DFT results

- Cd2TeSe [P-4m2], interstitial Al: DFT-r2SCAN binding energy of a single interstitial Al atom -2.75 eV, insertion voltage for a single Al atom -0.92 V, relaxation volume of one Al interstitial 25.7 Å³, change in total magnetic moment of the cell on adding one Al atom 0.00 Bohr magnetons
- Zr$_{3}$SiO$_{8}$ [I$\bar{4}$2m], Al$_{i}$ defect: DFT-r2SCAN (remark: may include the filling of a band) binding energy of a single interstitial Al atom -4.50 eV, insertion voltage for a single Al atom -1.50 V
- Ti$_{2}$InN MAX phase, Al$_{i}$ defect: DFT-r2SCAN binding energy of a single interstitial Al atom -4.96 eV, insertion voltage for a single Al atom -1.65 V, relaxation volume of one Al interstitial 22.5 Å³, change in total magnetic moment of the cell on adding one Al atom 0.00 Bohr magnetons
- ScTaN$_{2}$ [P6$_{3}$/mmc], Al$_{i}$ defect: DFT-r2SCAN (remark: with one N atom pushed out of its site, with the framework broken) binding energy of a single interstitial Al atom -10.64 eV
- InIr2O6 [P21/m], interstitial Al: DFT-r2SCAN (remark: may include the filling of a band) binding energy of a single interstitial Al atom 5.01 eV, insertion voltage for a single Al atom 1.67 V
- beta-ZrSi [Cmcm], interstitial Al: DFT-r2SCAN binding energy of a single interstitial Al atom -4.90 eV, insertion voltage for a single Al atom -1.63 V, relaxation volume of one Al interstitial 21.6 Å³, change in total magnetic moment of the cell on adding one Al atom 0.00 Bohr magnetons
- Ti$_{3}$NbC [C2/m], Al$_{i}$ defect: DFT-r2SCAN (remark: with one Nb atom pushed out of its site, with the framework broken) binding energy of a single interstitial Al atom -1.00 eV
- TaV$_{2}$C$_{2}$ [R$\bar{3}$m], Al$_{i}$ defect: DFT-r2SCAN binding energy of a single interstitial Al atom -3.13 eV, insertion voltage for a single Al atom -1.04 V, relaxation volume of one Al interstitial 16.6 Å³, change in total magnetic moment of the cell on adding one Al atom 3.3 Bohr magnetons
- Sr$_{2}$Fe$_{2}$OSe$_{2}$F$_{2}$ [I4/mmm], Al$_{i}$ defect: DFT-r2SCAN (remark: with the framework broken) binding energy of a single interstitial Al atom -1.65 eV